crystal; space group; theory; result
Sr3MgBr8; C222, no. 21; r²SCAN+rVV10; "hole mass (along a) 2.0 m_e; hole mass (along c) 2.5 m_e; hole mass (along b) 46 m_e"
MgPtIn2; Cmcm, no. 63; r²SCAN; "elastic constant (C44) 18.7 GPa; elastic constant (C55) 55.6 GPa; elastic constant (C66) 30.5 GPa"
YCo4Sn4Ge2; I-42m; r²SCAN; states at Fermi level with spin-orbit coupling 0.41 per eV per atom
Nb4SnC2S; P-6m2, no. 187; r²SCAN; "interband ε2 (0.5 eV) 48; interband ε2 (0.75 eV) 59; interband ε2 (1 eV) 49; interband ε2 (1.25 eV) 42; interband ε2 (1.5 eV) 31; interband ε2 (2 eV) 16"
LaPtF7; P21/c, no. 14; r²SCAN shifted to the HSE06 gap; "refractive index at long wavelengths 1.61; electronic permittivity 2.58; refractive index at 589 nm 1.62; birefringence at long wavelengths 0.016; birefringence at 589 nm 0.017; Abbe number 48"
PtS2O6F2; P-3; r²SCAN+rVV10; magnetic moment 0.2 μB/atom
La2Ni4ZnSn3; P-4m2, no. 115; r²SCAN; formation energy -0.5 eV/atom
Li2Mn(CO3)(SO4); P21/m, no. 11; r²SCAN+U; electron effective mass 0.76 m_e